Computed values

| compound | case | theory | result |
|---|---|---|---|
| transition state for Al(CH3)3 + cyclo[OSiH2OSiH2] → Al(OSiH2OSiH2CH3)(CH3)2 in the gas phase | singlet path; second reactant: a molecular model of a siloxane ring of two Si; surface modeled: silica | ωB97X-D3(BJ) | absolute value of the imaginary frequency 181 cm⁻¹; length of the extra aluminum-silicon bond connecting the two reaction partners 2.83 Å; Mayer bond order for the additional inter-reactant Al-Si bond 0.12; Hirshfeld charge of the first reactant fragment 0.11 e |
| transition state for gas-phase addition of HCHO to MoO2F2 to form Mo(HCOO)(OH)F2 | singlet path, step 1 of 2 | ωB97X-D3(BJ) | absolute value of the imaginary frequency 358 cm⁻¹; length of the extra molybdenum-carbon bond connecting the two reaction partners 2.52 Å; Mayer bond order for the additional inter-reactant Mo-C bond 0.12; length of the extra molybdenum-oxygen bond connecting the two reaction partners 2.12 Å; Mayer bond order for the additional inter-reactant Mo-O bond 0.57; length of the extra oxygen-carbon bond connecting the two reaction partners 1.88 Å |
| oxidative addition (OA) saddle point of the gas-phase reaction Pt(PF3)3 + HCl → PtHCl(PF3)3 | singlet path | ωB97X-D3(BJ) | absolute value of the imaginary frequency 821 cm⁻¹; Hirshfeld charge of the first reactant fragment 0.23 e |
| the transition state of the gas-phase silylation WOCl4 + SiH2Cl2 → WO(SiHCl2)Cl3 + HCl | singlet path | ωB97X-V | absolute value of the imaginary frequency 967 cm⁻¹; length of the extra tungsten-hydrogen bond connecting the two reaction partners 1.99 Å; Mayer bond order for the additional inter-reactant W-H bond 0.20; Hirshfeld charge of the first reactant fragment -0.06 e |